First-principles data

Calculations on the reaction Hf(NMe2)4 → HfC8H24N4(H)* (in which the surface's O-H bond parts, with what it took from the surface in brackets; Hf(NMe2)4 = tetrakis(dimethylamido)hafnium) at a full inhibitor layer of butyltrihydroxysilane (bound by Si(nBu)(OH)3 + OH* → SiC4H11O3* + H2O; 4.2 per nm²) on amorphous HfO2 surface with an OH density of 6.7 nm⁻² (A = 1.19 nm², P = 10 Pa) with transition-state theory on HSE06-D3(BJ)//r2SCAN+rVV10 (remark: not checked against measurements; from a constrained structure, not a true saddle; one patch of a glass that a learned potential made; the reference layer relaxed to a lower form; the top may be a constrained point on the way into the layer; with estimated vibrations) yield a log10 of the surface reaction rate constant relative to the adsorbed state, k in s⁻¹, T = 250 °C of -1.9.